We ran r2SCAN+rVV10 on the band of the O-C stretch of CH3 bonded to O (one mode per cell) at the reacting site before the step OMe* + H* → MeOH (earlier: MeOH dissociates at a bond to H) on bare Ru(0001) (1.0 nm² cell) (remark: not checked against measurements) and found that its surface-normal component of the infrared intensity per cell is 57 km/mol.
When the P interstitial (Pᵢ) in α-Al₂O₃ [No. 167] (-1 charge state, 1 × 10²⁰ defects per cm³, excluding phonon scattering by free carriers) is calculated with PBEsol (partly with r2SCAN force constants) + T-matrix and Boltzmann transport (remark: the same calculation in r2SCAN missed its lab check on dopants that give free carriers; the defect's scattering is probably a little low), the κL (⊥ c, 300 K) is 23.2 W/(m·K) and the c-axis lattice thermal conductivity κL at 300 K is 23.4 W/(m·K).
When an O atom (bonded to 5 In; 2.35 Å from the defect) at an O vacancy holding one H (charge +1; as H on metal; the missing O was bonded to 3 In; nearest metals In at 2.1 Å, In at 2.2 Å, In at 2.3 Å, In at 3.1 Å and In at 3.2 Å) in amorphous form of In₂O₃ is calculated with r2SCAN (remark: not checked against measurements; a learned potential made the glass; without the cell's charged background, about 0.2 eV higher per unit of positive charge; with the core hole its sign may differ), the initial-state chemical shift of the O 1s binding energy from its mean in the defect-free film is 0.25 eV and the change in the atom's initial-state O 1s binding energy on introducing the defect is 0.33 eV.
We ran r2SCAN on interstitial O₂ in amorphous Ga-Zn-O (Ga:Zn = 1:1) (site-averaged next to voids, Fermi level at Ec, reference state: gaseous O₂) (remark: a learned potential made the glass; not checked against measurements, and a related check on crystals missed; without dispersion) and found that its formation energy in charge state 0 is 0.53 eV, its formation energy in charge state -1 is -0.18 eV and its formation energy in charge state -2 is -0.83 eV.
We ran r2SCAN on substitutional Co on the Nb site (CoNb) in ferroelectric NbLiO₃ (remark: this charge state isn't settled) and found that its Q_Bader(Co), q = -3 is 1.45 e.
We ran HSE06 on r2SCAN geometries on an O atom (bonded to 3 In and 1 Ga; 3.63 Å from the defect) at an O vacancy (charge 0; the missing O was bonded to 2 In and 2 Ga; nearest metals Ga at 1.5 Å, Ga at 1.7 Å, In at 2.5 Å, In at 2.7 Å and In at 3.6 Å) in amorphous indium gallium oxide with an atomic In:Ga ratio of 3:1 (remark: such values missed their lab check; a learned potential made the glass) and found that its ¹⁷O quadrupolar coupling constant C_Q is -1.62 MHz.
When a surface Ir atom (bonded to 9 Ir, and to F of the adsorbate; 1.3 Å below the adsorbate-free surface's top heavy atom) beside intact adsorbed CF3 on Ir(111)-(2×2) with 0.25 ML of O in fcc sites (surface concentration Γ = 0.98 nm⁻²) is calculated with r2SCAN on r2SCAN+rVV10 geometries (remark: a bond of the surface opens), the ground-state Bader charge of Ir is 0.09 e and the final-state partial charge on Ir from Bader analysis, including the charge of the core hole is -0.07 e.
We ran DD-r2SCAN on a Be-vacancy complex (BeC–VC) in cubic diamond (C) (μ_tot(q = 0) = 0 μB, μ_tot(q = -1) = 1 μB) and found that its ΔQ (0/-1) is 1.05 amu^½ Å and its largest single-atom relaxation between charge states 0 and -1 is 0.33 angstrom.
When the recoil ejection of H from the surface of rearranged form of amorphous HfO2 with F, then modified (added HF: 0.8 per nm²) (kick along the outward normal to the H atom, which has 1 H-O bond to the surface and lies 2.64 Å below the highest atom, 1.19 nm² cell at 0 K) is calculated with HSE06 on r2SCAN geometries (remark: not checked against measurements; a learned potential made the glass), the rigid dissociation energy for loss of neutral H (no atoms relaxed) is 5.52 eV.
When the [Cd(C₃H₄N₂)₂(H₂O)₄]²⁺ complex in water (octahedral, singlet, ligand bound by 2 ring N, protonated at ring N ×2; ligand, in any protonation state: pyrazole) is calculated with B3LYP-D4/C-PCM with no outer waters, the length of the bond between Cd and the ring N of the ligand is 2.274 angstrom, the length of the shortest Cd–OH₂ bond is 2.365 angstrom and the length of the longest cadmium–water bond is 2.427 angstrom.
We ran r2SCAN+rVV10 on a CuInP2S6-type monolayer of CuLaP2S6 (in a form with the mobile ion in the middle plane, moved towards the phosphorus, on the polar form's lattice) (remark: not checked against measurements) and found that its energy relative to the polar phase is 228.52 meV per 10-atom cell.
We ran HSE06 on r2SCAN geometries on substitutional Ge on the P site at the In-core 90° Shockley partial in cubic InP (indium phosphide) [No. 216] (Burgers vector 1/6⟨112⟩, line along ⟨110⟩, glide plane (111), core structure: glide set, with the double-period reconstruction, one defect per 16.7 Å of line) (remark: not checked against measurements) and found that its lowest-formation-energy charge state in the dislocation core, EF − EV = 64% of Eg is 1 e, its lowest-formation-energy charge state in the bulk crystal, EF − EV = 64% of Eg is -1 e and its (0/-1) transition level above the bulk valence band maximum for the defect in bulk material is 0.22 eV.